Calculated properties

Ba2HoInTe5 (space group Cmc21)
functional: DFT (r2SCAN)
electronic permittivity by r2SCAN: 7.56